tetragonal Ba2ZrSe4 (space group I4/mmm, #139)
functional: r²SCAN + spin-orbit coupling
VB spin splitting: 0.00 meV
valence-band spin-splitting coefficient α: 0.00 eV Å
conduction-band spin splitting: 0.00 meV
conduction-band spin-splitting coefficient α: 0.00 eV Å

Ca(PF6)2 (space group P-4m2)
functional: r²SCAN + spin-orbit coupling
VB spin splitting: 0.00 meV
conduction-band spin splitting: 0.00 meV

CaAg2F4 (space group Cmmm)
functional: r²SCAN + spin-orbit coupling
VB spin splitting: 0.00 meV
valence-band spin-splitting coefficient α: 0.00 eV Å
conduction-band spin splitting: 0.00 meV
conduction-band spin-splitting coefficient α: 0.00 eV Å

orthorhombic MgCd2O3 (space group Cmc21, #36)
functional: r²SCAN + spin-orbit coupling
VB spin splitting: 0.00 meV
conduction-band spin splitting: 0.00 meV